Computed values

HSE06 hybrid DFT gives CsRbCaCl4 [I4mm] (+2.4% biaxial strain in the (001) plane) a calculated band gap of 6.20 eV.